GGA-PBEsol run on diffusion of the Si self-interstitial along the Σ5 (310)[001] symmetric tilt grain boundary in fluorite CoSi2 (remark: not checked against measurements; the defect's lowest form includes an antisite, and might come apart) finished: E_seg relative to the same defect in bulk CoSi2 (negative = bound) = -1.26 eV
GGA-PBEsol run on diffusion of the interstitial H along the coincidence interface of Si-terminated CoSi2(111) with Ru(0001), 7:13 interface supercell, azimuthal rotation 5.2°, misfit strain of 2% and 2% taken up by Ru (remark: the same calculation in r2SCAN missed its lab check; an idealized interface) finished: E_seg relative to the same defect in bulk CoSi2 (negative = bound) = -0.75 eV
GGA-PBEsol run on diffusion of the pair of substitutional S and a vacancy on Si sites along the coincidence interface of Si-terminated CoSi2(111) with β-Si3N4(0001), 4:1 coincidence cell, rotation angle 0°, Si3N4 strained by -1.2% and -1.2% (remark: the same calculation in r2SCAN missed its lab check; an idealized interface; depends on the coverage, as the cell is narrow) finished: E_seg relative to the same defect in bulk CoSi2 (negative = bound) = -0.65 eV